DFT results

spinel MgCr2O4 by r²SCAN -> density ρ 4.42 g/cm³, decomposition energy (negative if stable) -48 meV/atom, crystal binding energy relative to isolated atoms 5.50 eV per atom [experimental value: density = 4.415 g/cm³ (picrochromite, spinel, 299 K, X-ray diffraction)]
BiSb3Te3 (R-3m) by r²SCAN+D4 -> density ρ 6.84 g/cm³, decomposition energy (negative if stable) 8 meV/atom, electronic DOS g(E_F) 0.03 per eV per atom
Cu2GeTe2Se (Imm2) by r²SCAN+rVV10 -> density ρ 6.00 g/cm³, decomposition energy (negative if stable) 30 meV/atom, crystal binding energy relative to isolated atoms 3.48 eV per atom, electronic DOS g(E_F) 0.20 per eV per atom
BaTe2 (I4/mcm) by r²SCAN+rVV10 -> density ρ 5.63 g/cm³, decomposition energy (negative if stable) -5 meV/atom, crystal binding energy relative to isolated atoms 3.84 eV per atom
Rh31Sb (Pm-3m) by r²SCAN -> density ρ 12.36 g/cm³, decomposition energy (negative if stable) 19 meV/atom, crystal binding energy relative to isolated atoms 5.34 eV per atom, electronic DOS g(E_F) 1.29 per eV per atom
Hg4MnAl2Te8 (I-4m2) by r²SCAN+rVV10 -> density ρ 6.55 g/cm³, decomposition energy (negative if stable) 9 meV/atom, crystal binding energy relative to isolated atoms 2.61 eV per atom
Y8Sc7SbO24 (P1), NM calculation by r²SCAN0 -> density ρ 5.13 g/cm³
MnFeGa (P4/mmm) by r²SCAN -> density ρ 7.73 g/cm³, decomposition energy (negative if stable) 29 meV/atom, crystal binding energy relative to isolated atoms 3.72 eV per atom, electronic DOS g(E_F) 0.38 per eV per atom
Y3Mg2Cu3 (P63/mcm) by r²SCAN -> density ρ 4.93 g/cm³, decomposition energy (negative if stable) 28 meV/atom, crystal binding energy relative to isolated atoms 3.63 eV per atom, electronic DOS g(E_F) 0.82 per eV per atom
CsSmZnTe3 (Cmcm) by r²SCAN+rVV10 -> density ρ 5.56 g/cm³, decomposition energy (negative if stable) -14 meV/atom [experimental value: density = 5.575 g/cm³ (orthorhombic, 153 K, calculated from X-ray cell)]
Zr3GaC2 (P63/mmc) by r²SCAN -> density ρ 6.46 g/cm³, decomposition energy (negative if stable) 0 meV/atom, crystal binding energy relative to isolated atoms 6.77 eV per atom, electronic DOS g(E_F) 0.24 per eV per atom
Ni16Ti7RuO32 (P-43m) by HSE06 -> density ρ 5.41 g/cm³, decomposition energy (negative if stable) 28 meV/atom
AgBSe2 (I-42d) by r²SCAN+rVV10 -> density ρ 6.10 g/cm³, decomposition energy (negative if stable) 45 meV/atom, crystal binding energy relative to isolated atoms 3.85 eV per atom
LuNiIr (Imma) by r²SCAN -> density ρ 14.93 g/cm³, decomposition energy (negative if stable) -13 meV/atom, crystal binding energy relative to isolated atoms 6.10 eV per atom, electronic DOS g(E_F) 0.89 per eV per atom
MoAl2 (C2/c) by r²SCAN -> density ρ 5.51 g/cm³, crystal binding energy relative to isolated atoms 4.51 eV per atom, electronic DOS g(E_F) 0.524 per eV per atom
Mn3FeAl4 (I4/mmm) by r²SCAN -> density ρ 5.00 g/cm³, decomposition energy (negative if stable) 2 meV/atom, crystal binding energy relative to isolated atoms 3.90 eV per atom, electronic DOS g(E_F) 0.59 per eV per atom
Ca2PuRu2 (I4/mmm) by r²SCAN -> density ρ 7.40 g/cm³, decomposition energy (negative if stable) 85 meV/atom, crystal binding energy relative to isolated atoms 4.06 eV per atom, electronic DOS g(E_F) 0.79 per eV per atom
HfCoGa5 (P4/mmm) by r²SCAN+rVV10 -> density ρ 8.98 g/cm³, decomposition energy (negative if stable) -20 meV/atom, crystal binding energy relative to isolated atoms 4.20 eV per atom, electronic DOS g(E_F) 0.32 per eV per atom
La2Pt4B (P21/m) by PBEsol -> density ρ 12.97 g/cm³, decomposition energy (negative if stable) 56 meV/atom, electronic DOS g(E_F) 0.39 per eV per atom
Dy3Ni2B2N3 (I4/mmm) by r²SCAN -> density ρ 9.28 g/cm³, decomposition energy (negative if stable) -4 meV/atom, electronic DOS g(E_F) 0.26 per eV per atom
Mn6Fe7 (R-3m) by r²SCAN -> density ρ 7.17 g/cm³, decomposition energy (negative if stable) 35 meV/atom, crystal binding energy relative to isolated atoms 3.97 eV per atom, electronic DOS g(E_F) 0.52 per eV per atom
YZr2N3 (I4/mmm) by r²SCAN -> density ρ 6.77 g/cm³, decomposition energy (negative if stable) 46 meV/atom, crystal binding energy relative to isolated atoms 6.90 eV per atom, electronic DOS g(E_F) 0.25 per eV per atom
LaNi6Ge4 (P-6m2) by r²SCAN -> density ρ 8.44 g/cm³, decomposition energy (negative if stable) 42 meV/atom, crystal binding energy relative to isolated atoms 4.74 eV per atom, electronic DOS g(E_F) 0.59 per eV per atom
Ruddlesden-Popper Sr2TiO4, NM calculation by r²SCAN -> density ρ 5.01 g/cm³, crystal binding energy relative to isolated atoms 6.15 eV per atom [experimental value: Sr2TiO4 (I4/mmm): density = 4.7 g/cm³]
BaS2 (C2/c) by r²SCAN+rVV10 -> density ρ 3.82 g/cm³, decomposition energy (negative if stable) 6 meV/atom, crystal binding energy relative to isolated atoms 4.48 eV per atom [experimental value: density = 3.84 g/cm³ (YbS2 type, single crystal, X-ray density, X-ray diffraction)]
KPtSn2 (Cmcm) by r²SCAN -> density ρ 7.26 g/cm³, decomposition energy (negative if stable) 9 meV/atom, crystal binding energy relative to isolated atoms 3.74 eV per atom, electronic DOS g(E_F) 0.39 per eV per atom
Ca32Ti7MoN32 (P1) by r²SCANh -> density ρ 3.17 g/cm³, decomposition energy (negative if stable) 10 meV/atom
gamma-Ti3O5 by r²SCAN+rVV10 -> density ρ 4.38 g/cm³, decomposition energy (negative if stable) 16 meV/atom, crystal binding energy relative to isolated atoms 6.90 eV per atom [experimental value: density = 4.35 g/cm³ (γ, monoclinic, X-ray density); Ti3O5 (monoclinic, C2/m): cohesive energy = 6.5978 eV per atom (0 K)]
Li3CuO3 (P42/mnm) by r²SCAN -> density ρ 3.29 g/cm³, decomposition energy (negative if stable) -44 meV/atom, crystal binding energy relative to isolated atoms 4.08 eV per atom [experimental value: density = 3.17 g/cm³ (Li3AuO3 type, powder)]
ZrCoGa5 (P4/mmm) by PBEsol -> density ρ 7.58 g/cm³, decomposition energy (negative if stable) -17 meV/atom, electronic DOS g(E_F) 0.35 per eV per atom
Mn12Ge4N3 (P4/m) by r²SCAN -> density ρ 6.55 g/cm³, decomposition energy (negative if stable) 7 meV/atom, crystal binding energy relative to isolated atoms 3.95 eV per atom, electronic DOS g(E_F) 0.52 per eV per atom
ZrNb (P4/nmm) by r²SCAN -> density ρ 7.43 g/cm³, decomposition energy (negative if stable) 55 meV/atom, crystal binding energy relative to isolated atoms 6.01 eV per atom, electronic DOS g(E_F) 1.38 per eV per atom